Computed values

Gd5La3O12 (I212121) | r2SCAN | net spin moment 0.3 μB per atom
Br8Ge2PuTl (P-1) | r2SCAN+rVV10 | net spin moment 0.4 μB per atom
orthorhombic perovskite NaO3U | r2SCAN+U | net spin moment 0.0 μB per atom
HgIrTi6 (Pm-3) | r2SCAN | net spin moment 0.0 μB per atom